potassium orthostannate (No. 2) by DFT-PBE => formation energy per atom -1.53 eV per atom
Al₂YLuO₆ (No. 164) by SevenNet-0 (machine-learned potential) => formation energy per atom -3.31 eV per atom
MoCrO3F2 (P21/m) by PBE+U => formation energy per atom -2.38 eV per atom
Sn₂C₅Si (No. 160) by rVV10 (remark: doubtful: it includes the strain energy of another functional's geometry) => formation energy per atom 1.08 eV per atom
cadmium selenogallate (No. 1) by DFT-PBE (remark: doubtful: it includes the strain energy of another functional's geometry) => formation energy per atom -0.58 eV per atom
Y₃Si₂Br (No. 164) by DFT (r2SCAN) (remark: doubtful: it includes the strain energy of another functional's geometry) => formation energy per atom -1.07 eV per atom
Zr3HfO8 (Amm2) by MACE-MPA-0+D3(BJ) (machine-learned potential) => formation energy per atom -3.61 eV per atom
Pb2Zn2TeSe3 (Fmm2) by PET-OMat-S (machine-learned potential) => formation energy per atom -0.43 eV per atom
CdHgSb (No. 216) by PET-OMat-S (machine-learned potential) => formation energy per atom 0.14 eV per atom
ZnHgSeTe (R3m) by PET-OMat-S (machine-learned potential) => formation energy per atom -0.32 eV per atom
Co₁₃Nd₃B₂ (No. 191) by DFT-PBE => formation energy per atom -0.15 eV per atom
Hf2AgCd (P4mm) by DFT-PBEsol => formation energy per atom -0.14 eV per atom
Ni₅PtFe₂ (No. 47) by SevenNet-0 (machine-learned potential) => formation energy per atom -0.04 eV per atom
Si₃C₅ (No. 215) by PET-OMat-S (machine-learned potential) => formation energy per atom 0.15 eV per atom
Mg2STe (R-3m) by PET-OMat-S (machine-learned potential) => formation energy per atom -1.04 eV per atom
Ni5AuSn2 (Amm2) by DFT-PBEsol => formation energy per atom -0.16 eV per atom